Simulation summary

* Ti5Al11 (P4mm), neutral Al vacancy (site 5 of 7), 32-atom cell: r2SCAN density of states N(E) averaged over approximately E_F ± 0.4 eV 0.474 states/eV per atom
* AgRh2Zr2 (No. 127): PBEsol density of states N(E) averaged over approximately E_F ± 0.4 eV 0.702 states/eV per atom
* Ti10Sn7 (P-31m): LDA density of states N(E) averaged over approximately E_F ± 0.4 eV 0.920 states/eV per atom
* AgPd2Ca3 (No. 123), neutral Pd monovacancy (VPd), 24-atom cell: PBEsol density of states N(E) averaged over approximately E_F ± 0.4 eV 0.442 states/eV per atom
* Y4Au3Al (Pmm2), neutral Au-on-Y antisite (next to 4 Al and 3 Au), 32-atom cell: LDA density of states N(E) averaged over approximately E_F ± 0.4 eV 0.808 states/eV per atom
* ScHfSb (P4/nmm), neutral Ar interstitial, 24-atom cell: PBEsol density of states N(E) averaged over approximately E_F ± 0.4 eV 0.696 states/eV per atom
* PtRhLa4Te2 (No. 10), neutral La monovacancy (VLa) (next to 2 Pt, 1 Rh and 3 Te), 32-atom cell: HSE06 density of states N(E) averaged over approximately E_F ± 0.4 eV 0.512 states/eV per atom
* PdWNb6 (No. 139), Mo-for-Nb substitution (MoNb) (next to 12 Nb, 1 Pd and 1 W), 1 in 24: BEEF-vdW density of states N(E) averaged over approximately E_F ± 0.4 eV 0.879 states/eV per atom
* UAsSb (No. 129): LDA density of states N(E) averaged over approximately E_F ± 0.4 eV 2.027 states/eV per atom, maximum spin magnetic moment on a single atom 1.524 Bohr magnetons
* Y4O2I3Br (No. 8): vdW-DF-cx density of states N(E) averaged over approximately E_F ± 0.4 eV 0.534 states/eV per atom
* Co2Ni4Al9 (R3): PBEsol density of states N(E) averaged over approximately E_F ± 0.4 eV 0.445 states/eV per atom, ΔE_mix vs. P-3m1 Co2Al3 and P-3m1 Ni2Al3 -6.173 meV atom⁻¹
* Pd2Ca6Ge (No. 157): PBEsol density of states N(E) averaged over approximately E_F ± 0.4 eV 0.611 states/eV per atom
* Sc6Rh5Ge (Immm), neutral Ge-on-Rh antisite (site 3 of 3), 24-atom cell: r2SCAN-L density of states N(E) averaged over approximately E_F ± 0.4 eV 0.553 states/eV per atom
* Cu4Ag5 (No. 164): r2SCAN density of states N(E) averaged over approximately E_F ± 0.4 eV 0.278 states/eV per atom
* Pd8NbTi2 (No. 12): r2SCAN density of states N(E) averaged over approximately E_F ± 0.4 eV 0.547 states/eV per atom
* Ga4Pt6Sr (No. 187): rev-vdW-DF2 density of states N(E) averaged over approximately E_F ± 0.4 eV 0.366 states/eV per atom
* Ga2In6N5As3 (No. 156): HSE06 density of states N(E) averaged over approximately E_F ± 0.4 eV 0.077 states/eV per atom
* Sn6Cu3Au2Co (No. 156): r2SCAN density of states N(E) averaged over approximately E_F ± 0.4 eV 0.412 states/eV per atom
* Al3Sc2SiGe (No. 8): LDA density of states N(E) averaged over approximately E_F ± 0.4 eV 0.297 states/eV per atom
* Cr3Si-type PtTi3, Mo-for-Pt substitution (MoPt), 1 in 8: HSE06 density of states N(E) averaged over approximately E_F ± 0.4 eV 0.899 states/eV per atom
* BiCu6O8 (No. 225), neutral O self-interstitial (O_{i}), 30-atom cell: LDA density of states N(E) averaged over approximately E_F ± 0.4 eV 0.606 states/eV per atom
* GaZn5Ca6 (No. 65), neutral Ca monovacancy (VCa) (next to 1 Ga and 7 Zn), 36-atom cell: r2SCAN density of states N(E) averaged over approximately E_F ± 0.4 eV 0.577 states/eV per atom
* Co7Rh4Ru3 (No. 156): HSE06 density of states N(E) averaged over approximately E_F ± 0.4 eV 0.576 states/eV per atom, spin polarization P close to the Fermi level -3.93 %, maximum spin magnetic moment on a single atom 2.236 Bohr magnetons
* Se (No. 221), Br at a substitutional site (BrSe), 1 in 32: PBEsol+D3(BJ) density of states N(E) averaged over approximately E_F ± 0.4 eV 0.535 states/eV per atom